clean (110) facet of W, reaction HfCp(NMe2)3 → Hf(C5H5)(NMe2)2* + NMe2* (HfCp(NMe2)3 = (cyclopentadienyl)tris(dimethylamido)hafnium) at a full inhibitor layer of pyrrole (bound by pyrrole → C4H4N* + ½ H2; 4.7 per nm²), less one molecule per cell,, supercell area 1.48 nm², p_gas = 10 Pa by transition-state theory on optB88-vdW//r²SCAN+rVV10 (remark: not checked against measurements; from a constrained structure, not a true saddle; the final products' energy is unknown; the inhibitors move aside, over an unknown barrier; with estimated vibrations) -> log10(r_net / s⁻¹) per site at 150 °C, competing reactions neglected -22.1, log10(r_net / s⁻¹) per site at 250 °C, competing reactions neglected -19.1, log10(r_net / s⁻¹) per site at 350 °C, competing reactions neglected -17.2
Cu2O(100) with 5.6 bridging OH per nm² (a model of copper's native oxide), carrying the product of O-H* + Ru(PhEt)(Et-chd) → O-Ru(PhEt)(Et-chd·H)*, reaction Ru(PhEt)(Et-chd·H)* + H2 → Ru(Et-chd·H)(H2)* + PhEt, 1.43 nm² cell, gas at 10 Pa by transition-state theory on r²SCAN+rVV10 (remark: not checked against measurements; a lower path may exist; from a constrained structure, not a true saddle; with estimated vibrations) -> log10(r_net / s⁻¹) per site at 150 °C, competing reactions neglected -6.8, log10(r_net / s⁻¹) per site at 250 °C, competing reactions neglected -4.7, log10(r_net / s⁻¹) per site at 350 °C, competing reactions neglected -3.3, log10(r_net / s⁻¹) per site at 450 °C, competing reactions neglected -2.3
amorphous Al2O3 surface with an OH density of 7.2 nm⁻², reaction Si(nPr)Cl3 → Si(nPr)Cl2* + Cl* (Si(nPr)Cl3 = trichloro(propyl)silane), supercell area 1.11 nm², p_gas = 10 Pa by transition-state theory on optB88-vdW//r²SCAN+rVV10 (remark: r2SCAN+rVV10 missed its lab check on sticking probabilities; includes a surface proton's move; one patch of a glass that a learned potential made; the product can fall back, so it assumes a further step that takes 1 s; the slab has a lower form; with estimated vibrations) -> log10(r_net / s⁻¹) per site at 150 °C, competing reactions neglected -9.6, log10(r_net / s⁻¹) per site at 250 °C, competing reactions neglected -10.7, log10(r_net / s⁻¹) per site at 350 °C, competing reactions neglected -11.4, log10(r_net / s⁻¹) per site at 450 °C, competing reactions neglected -11.9
amorphous Ta2O5 surface with an OH density of 4.7 nm⁻², reaction O-H* + HfCpCl3 → O-Hf(C5H5)Cl2* + HCl (HfCpCl3 = trichloro(cyclopentadienyl)hafnium), supercell area 1.27 nm², p_gas = 10 Pa by transition-state theory on HSE06-D3(BJ)//r²SCAN+rVV10 (remark: r2SCAN+rVV10 missed its lab check on sticking probabilities; includes a surface proton's move; one patch of a glass that a learned potential made; other bonds change too; the slab has a lower form; with estimated vibrations) -> log10(r_net / s⁻¹) per site at 150 °C, competing reactions neglected 3.0, log10(r_net / s⁻¹) per site at 250 °C, competing reactions neglected 4.0, log10(r_net / s⁻¹) per site at 350 °C, competing reactions neglected 4.0, log10(r_net / s⁻¹) per site at 450 °C, competing reactions neglected 4.0
methylated amorphous SiO2 as a model for SiOCH, with 2.8 Si–CH3 nm⁻² and 1.4 OH nm⁻², reaction [C2H3O2]* + HfCl4 → Cl* + [C2H3O2]HfCl3 at a full inhibitor layer of acetic acid (bound by AcOH + OH* → C2H3O2* + H2O; 0.7 per nm²), supercell area 1.45 nm², p_gas = 10 Pa by transition-state theory on rev-vdW-DF2//r²SCAN+rVV10 (remark: not checked against measurements; one patch of a glass that a learned potential made; the slab may have a lower form; with estimated vibrations) -> log10(r_net / s⁻¹) per site at 150 °C, competing reactions neglected -6.2, log10(r_net / s⁻¹) per site at 250 °C, competing reactions neglected -5.4, log10(r_net / s⁻¹) per site at 350 °C, competing reactions neglected -4.7
AlN(0001) with 3/4 ML NH2 and 1/4 ML NH3 on the top-layer Al atoms, reaction N-H* + MoCl5 → N-MoCl4* + HCl, supercell area 1.00 nm², p_gas = 10 Pa by transition-state theory on optB88-vdW//r²SCAN+rVV10 (remark: r2SCAN+rVV10 missed its lab check on sticking probabilities; a lower path may exist; a proton moves first, over the path's highest saddle; includes a surface proton's move; other bonds change too; the polar slab has an unscreened field) -> log10(r_net / s⁻¹) per site at 150 °C, competing reactions neglected 1.9, log10(r_net / s⁻¹) per site at 250 °C, competing reactions neglected 1.3, log10(r_net / s⁻¹) per site at 350 °C, competing reactions neglected 0.9, log10(r_net / s⁻¹) per site at 450 °C, competing reactions neglected 0.6
clean (110) facet of Mo, reaction C2H3O* + H2 → C2H4O + H* at a full inhibitor layer of acetic acid (bound by AcOH → C2H3O* + O* + ½ H2; 3.9 per nm²), supercell area 1.54 nm², p_gas = 10 Pa by transition-state theory on r²SCAN+rVV10 (remark: this method missed its lab check on layers' densities and losses; the loss may only thin the layer) -> log10(r_net / s⁻¹) per site at 150 °C, competing reactions neglected -5.8, log10(r_net / s⁻¹) per site at 250 °C, competing reactions neglected -3.3, log10(r_net / s⁻¹) per site at 350 °C, competing reactions neglected -1.7, log10(r_net / s⁻¹) per site at 450 °C, competing reactions neglected -0.6
amorphous TiO2 with 4.1 OH per nm², reaction O-H* + Hf(NMe2)4 → O-Hf(NMe2)3* + HNMe2 (Hf(NMe2)4 = tetrakis(dimethylamido)hafnium) at a full inhibitor layer of butylphosphonic acid (bound by BuPO3H2 + OH* → PC4H10O3* + H2O; 3.4 per nm²), less one molecule per cell,, 1.46 nm² cell, gas at 10 Pa by transition-state theory on HSE06-D3(BJ)//r²SCAN+rVV10 (remark: not checked against measurements; an unconfirmed saddle; one patch of a glass that a learned potential made; the reference layer relaxed to a lower form; the separated products may be too high; with estimated vibrations) -> log10(r_net / s⁻¹) per site at 150 °C, competing reactions neglected -13.2, log10(r_net / s⁻¹) per site at 250 °C, competing reactions neglected -10.9, log10(r_net / s⁻¹) per site at 350 °C, competing reactions neglected -9.5
clean (0001) facet of Ru, reaction Hf(NMe2)4 → Hf(NMe2)3* + NMe2* (Hf(NMe2)4 = tetrakis(dimethylamido)hafnium) at a full inhibitor layer of diethyl sulfide (bound by Et2S → C2H5S* + C2H5*; 2.5 per nm²), less one molecule per cell,, supercell area 1.57 nm², p_gas = 10 Pa by transition-state theory on rev-vdW-DF2//r²SCAN+rVV10 (remark: not checked against measurements; the inhibitors move aside, over an unknown barrier; the product can fall back, so it assumes a further step that takes 1 s; the top may be a constrained point on the way into the layer; with estimated vibrations) -> log10(r_net / s⁻¹) per site at 150 °C, competing reactions neglected -10.9, log10(r_net / s⁻¹) per site at 250 °C, competing reactions neglected -12.7, log10(r_net / s⁻¹) per site at 350 °C, competing reactions neglected -13.8
amorphous HfO2 with 6.7 OH per nm², reaction [C5HF6O2]* + HfCp(NMe2)3 → NMe2* + [C5HF6O2]Hf(C5H5)(NMe2)2* (HfCp(NMe2)3 = (cyclopentadienyl)tris(dimethylamido)hafnium) at a full inhibitor layer of hexafluoroacetylacetone (enol) (bound by Hhfac + OH* → C5HO2F6* + H2O; 2.5 per nm²), less one molecule per cell,, 1.19 nm² cell, gas at 10 Pa by transition-state theory on r²SCAN+rVV10 (remark: not checked against measurements; from a constrained structure, not a true saddle; one patch of a glass that a learned potential made; the product can fall back, so it assumes a further step that takes 1 s; the reference layer relaxed to a lower form; with estimated vibrations) -> log10(r_net / s⁻¹) per site at 150 °C, competing reactions neglected -19.3, log10(r_net / s⁻¹) per site at 250 °C, competing reactions neglected -18.7, log10(r_net / s⁻¹) per site at 350 °C, competing reactions neglected -19.0
bare Cu(111), reaction [C5H4N]* + Ru(EtCp)2 → EtCp* + [C5H4N]Ru(EtCp)* (Ru(EtCp)2 = bis(ethylcyclopentadienyl)ruthenium) at a full inhibitor layer of pyridine (bound by pyridine → C5H4N* + ½ H2; 4.7 per nm²), less one molecule per cell,, 1.48 nm² cell, gas at 10 Pa by transition-state theory on optB88-vdW//r²SCAN+rVV10 (remark: not checked against measurements; from a constrained structure, not a true saddle; the final products' energy is unknown; with estimated vibrations) -> log10(r_net / s⁻¹) per site at 150 °C, competing reactions neglected -44.4, log10(r_net / s⁻¹) per site at 250 °C, competing reactions neglected -36.0, log10(r_net / s⁻¹) per site at 350 °C, competing reactions neglected -30.3
Si(100)-(2×1) surface with one NH2 and one H per dimer and all NH2 groups aligned on one side of the row, reaction BuSH → SBu* + H* (by S-H scission, opening one of the surface's Si-Si bonds; BuSH = butanethiol), supercell area 1.18 nm², p_gas = 10 Pa by transition-state theory on r²SCAN+rVV10 (remark: this method missed its lab check on sticking probabilities; with estimated vibrations) -> log10(r_net / s⁻¹) per site at 150 °C, competing reactions neglected -16.2, log10(r_net / s⁻¹) per site at 250 °C, competing reactions neglected -13.5, log10(r_net / s⁻¹) per site at 350 °C, competing reactions neglected -11.7, log10(r_net / s⁻¹) per site at 450 °C, competing reactions neglected -10.5
a-Si3N4 with 4.3 NH2/nm² and 4.3 NH/nm², reaction NH2* + CF3C2H4SH → C3H4F3S* + NH3, supercell area 1.16 nm², p_gas = 10 Pa by transition-state theory on ωB97M-V//r²SCAN+rVV10 (remark: r2SCAN+rVV10 missed its lab check on sticking probabilities; its edge-sharing tetrahedra may be unusually reactive; one patch of a glass that a learned potential made; the slab has a lower form) -> log10(r_net / s⁻¹) per site at 150 °C, competing reactions neglected -5.6, log10(r_net / s⁻¹) per site at 250 °C, competing reactions neglected -4.8, log10(r_net / s⁻¹) per site at 350 °C, competing reactions neglected -4.4, log10(r_net / s⁻¹) per site at 450 °C, competing reactions neglected -4.0
amorphous WO3 with 4.1 OH per nm² (a model of tungsten's native oxide), reaction Ru(acac)2(CO)2 → Ru(acac)(CO)2* + acac* (Ru(acac)2(CO)2 = bis(acetylacetonato)dicarbonylruthenium), 1.46 nm² cell, gas at 10 Pa by transition-state theory on rev-vdW-DF2//r²SCAN+rVV10 (remark: this method missed its lab check on sticking probabilities; one patch of a glass that a learned potential made; the product can fall back, so it assumes a further step that takes 1 s; with estimated vibrations) -> log10(r_net / s⁻¹) per site at 150 °C, competing reactions neglected -19.6, log10(r_net / s⁻¹) per site at 250 °C, competing reactions neglected -17.9, log10(r_net / s⁻¹) per site at 350 °C, competing reactions neglected -17.6, log10(r_net / s⁻¹) per site at 450 °C, competing reactions neglected -17.4
hydroxylated monoclinic ZrO2 (-111) surface with a bridging OH density of 4.5 nm⁻², reaction C3H9OSi* + H2O → C3H10OSi + OH* at a full inhibitor layer of (dimethylamino)trimethylsilane (bound by SiMe3(NMe2) + H* → SiC3H9* + C2H7N; 3.0 per nm²), supercell area 1.33 nm², p_gas = 10 Pa by transition-state theory on optB88-vdW//r²SCAN+rVV10 (remark: r2SCAN+rVV10 missed its lab check on layers' densities and losses; a higher saddle may lie on the way) -> log10(r_net / s⁻¹) per site at 150 °C, competing reactions neglected -2.4, log10(r_net / s⁻¹) per site at 250 °C, competing reactions neglected -1.2, log10(r_net / s⁻¹) per site at 350 °C, competing reactions neglected -0.9, log10(r_net / s⁻¹) per site at 450 °C, competing reactions neglected -0.7
amorphous MoO3 with 4.1 × 10¹⁴ OH/cm² (model of Mo native oxide), reaction [C4H9S]* + HfCl4 → Cl* + [C4H9S]HfCl3 at a full inhibitor layer of butanethiol (bound by BuSH + OH* → C4H9S* + H2O; 4.1 per nm²), less one molecule per cell,, supercell area 1.46 nm², p_gas = 10 Pa by transition-state theory on r²SCAN+rVV10 (remark: not checked against measurements; no saddle was found; one patch of a glass that a learned potential made; the products lie above the transition state; with estimated vibrations) -> log10(r_net / s⁻¹) per site at 150 °C, competing reactions neglected -4.2, log10(r_net / s⁻¹) per site at 250 °C, competing reactions neglected -0.4, log10(r_net / s⁻¹) per site at 350 °C, competing reactions neglected 0.8
OH-terminated disordered RuO2 layer on Ru(0001) at 3.8 OH/nm², modelling native ruthenium oxide, reaction aniline → NHPh* + H* (by N-H scission), supercell area 1.57 nm², p_gas = 10 Pa by transition-state theory on r²SCAN+rVV10 (remark: this method missed its lab check on sticking probabilities; one patch of a glass that a learned potential made; the product can fall back, so it assumes a further step that takes 1 s; with estimated vibrations) -> log10(r_net / s⁻¹) per site at 150 °C, competing reactions neglected -10.1, log10(r_net / s⁻¹) per site at 250 °C, competing reactions neglected -8.0, log10(r_net / s⁻¹) per site at 350 °C, competing reactions neglected -6.7, log10(r_net / s⁻¹) per site at 450 °C, competing reactions neglected -7.2
TiN(111), with a full layer of O in the places of the next N, and H on one O in three, carrying the product of Mo(CO)6 → Mo(CO)5* + CO, reaction Mo(CO)5* + H2 → Mo(CO)5(H2) (which leaves the surface), 0.93 nm² cell, gas at 10 Pa by transition-state theory on optB88-vdW//r²SCAN+rVV10 (remark: not checked against measurements; a structure isn't fully relaxed; the precursor's own reaction is doubtful) -> log10(r_net / s⁻¹) per site at 150 °C, competing reactions neglected -5.4, log10(r_net / s⁻¹) per site at 250 °C, competing reactions neglected -3.6, log10(r_net / s⁻¹) per site at 350 °C, competing reactions neglected -2.4, log10(r_net / s⁻¹) per site at 450 °C, competing reactions neglected -1.5
clean (0001) facet of Co, reaction Hf(NMe2)4 → Hf(NMe2)3* + NMe2* (Hf(NMe2)4 = tetrakis(dimethylamido)hafnium) at a full inhibitor layer of bis(dimethylamino)dimethylsilane (bound by SiMe2(NMe2)2 → SiC6H17N2* + ½ H2; 0.7 per nm²), supercell area 1.47 nm², p_gas = 10 Pa by transition-state theory on optB88-vdW//r²SCAN+rVV10 (remark: not checked against measurements; an unconfirmed saddle; the inhibitors move aside, over an unknown barrier; the product can fall back, so it assumes a further step that takes 1 s; with estimated vibrations) -> log10(r_net / s⁻¹) per site at 150 °C, competing reactions neglected 3.3, log10(r_net / s⁻¹) per site at 250 °C, competing reactions neglected 1.8, log10(r_net / s⁻¹) per site at 350 °C, competing reactions neglected -1.3
adsorbate-free Si0.5Ge0.5(100) with p(2×2) dimer buckling, reaction PH2(tBu) → PH(tBu)* + H* (PH2(tBu) = (tert-butyl)phosphine), supercell area 1.22 nm², p_gas = 10 Pa by transition-state theory on rev-vdW-DF2//r²SCAN+rVV10 (remark: this method missed its lab check on sticking probabilities; a lower path may exist; one random arrangement of the alloy; the product can fall back, so it assumes a further step that takes 1 s) -> log10(r_net / s⁻¹) per site at 150 °C, competing reactions neglected 1.7, log10(r_net / s⁻¹) per site at 250 °C, competing reactions neglected 1.2, log10(r_net / s⁻¹) per site at 350 °C, competing reactions neglected -0.6, log10(r_net / s⁻¹) per site at 450 °C, competing reactions neglected -2.4